Q: What does r2SCAN meta-GGA give for TiIrPtZn (space group I-4m2, no. 119)?
A: The Re εr at 633 nm wavelength is 17 and the imaginary part of the dielectric function at 633 nm is 27.

Task: estimate the r2SCAN meta-GGA result for Ta5Ga2Sn (space group Fmmm, no. 69).
Answer: Re εr at 633 nm wavelength 5.8 and imaginary part of the dielectric function at 633 nm 22

Q: What does r2SCAN+U give for quadruple perovskite SmCu3Mn4O12 (space group Im-3, no. 204)?
A: The Re εr at 633 nm wavelength is 6.0 and the imaginary part of the dielectric function at 633 nm is 3.8.

Q: What does r2SCAN meta-GGA give for V3Rh7 (space group C2/m)?
A: The Re εr at 633 nm wavelength is -8.7 and the imaginary part of the dielectric function at 633 nm is 56.

Task: estimate the r2SCAN meta-GGA result for Sc2CoAg (space group P4/mmm).
Answer: Re εr at 633 nm wavelength 0.73 and imaginary part of the dielectric function at 633 nm 13

Q: What does r2SCAN meta-GGA give for Sc2AgZn6 (space group P6/mmm, no. 191)?
A: The Re εr at 633 nm wavelength is -5.9 and the imaginary part of the dielectric function at 633 nm is 17.

Q: What does r2SCAN+rVV10 give for NiSe (space group R-3m, no. 166)?
A: The Re εr at 633 nm wavelength is -12 and the imaginary part of the dielectric function at 633 nm is 15.

Task: estimate the r2SCAN meta-GGA result for AgPdSe4 (space group P2/m, no. 10).
Answer: Re εr at 633 nm wavelength -0.11 and imaginary part of the dielectric function at 633 nm 16

Task: estimate the r2SCAN meta-GGA result for Sc4CuZn2Al (space group R-3m, no. 166).
Answer: Re εr at 633 nm wavelength 1.3 and imaginary part of the dielectric function at 633 nm 18

Task: estimate the r2SCAN meta-GGA result for La2AgGa3 (space group Fmmm, no. 69).
Answer: Re εr at 633 nm wavelength 1.8 and imaginary part of the dielectric function at 633 nm 15

Q: What does r2SCAN meta-GGA give for Sc2TiCu (space group P4/mmm, no. 123)?
A: The Re εr at 633 nm wavelength is -3.5 and the imaginary part of the dielectric function at 633 nm is 18.

Q: What does r2SCAN+rVV10 give for BaSnTe2F (space group P4/nmm, no. 129)?
A: The Re εr at 633 nm wavelength is 6.7 and the imaginary part of the dielectric function at 633 nm is 12.